With ωB97X-D3(BJ), we obtain for gaseous ScFCl2 (name: dichlorofluoroscandium) a zero-point energy EZP of 0.119 eV.
Calculations on C substituting for N next to O substituting for N in beta-Si₃N₄ (minimum-energy configuration at every charge state) with DFT (r2SCAN) (remark: not checked against measurements) yield an Ω_rel at q = 0 of 2.1 Å3, a strain derivative of the formation energy in charge state 0 under tensile biaxial strain in the (001) plane of -25 meV/%, a lowest slope of formation energy vs. tensile strain among defect orientations, uniaxial stress along [100], charge 0 of -44 meV/% and a strain derivative of the defect formation energy for uniaxial stress along [100] (tensile strain positive), charge state 0, maximum over defect orientations of 49 meV/%.